Computed values

Sn on Hf's site next to interstitial F in monoclinic HfO2 (space group P21/c) (charge -3) was studied in DFT-r2SCAN (remark: such values missed their lab check), where its initial-state O 1s binding-energy shift from the perfect crystal (one atom 2.0 Å from the defect's centre) equals -1.20 eV, its initial-state O 1s binding-energy shift from the perfect crystal (one atom 2.1 Å from the defect's centre) equals -1.02 eV, its initial-state O 1s binding-energy shift from the perfect crystal (one atom 2.7 Å from the defect's centre) equals -0.68 eV, its initial-state O 1s binding-energy shift from the perfect crystal (one atom 2.8 Å from the defect's centre) equals -0.94 eV, its initial-state O 1s binding-energy shift from the perfect crystal (one atom 2.9 Å from the defect's centre) equals -0.67 eV and its initial-state O 1s binding-energy shift from the perfect crystal (one atom 3.0 Å from the defect's centre) equals -0.59 eV. The complex formed by an aluminum-on-zirconium substitution and a hydrogen interstitial in monoclinic ZrO2 (charge 0) was studied in DFT-r2SCAN (remark: such values missed their lab check), where its initial-state O 1s binding-energy shift from the perfect crystal (one atom 3.0 Å from the defect's centre) equals -0.05 eV, its initial-state O 1s binding-energy shift from the perfect crystal (one atom 3.1 Å from the defect's centre) equals 0.05 eV, its initial-state O 1s binding-energy shift from the perfect crystal (one atom 3.2 Å from the defect's centre, the lower in value of 2 sorts there) equals -0.01 eV, its initial-state O 1s binding-energy shift from the perfect crystal (one atom 3.2 Å from the defect's centre, the higher in value of 2 sorts there) equals 0.08 eV and its initial-state O 1s binding-energy shift from the perfect crystal (one atom 3.5 Å from the defect's centre) equals 0.08 eV.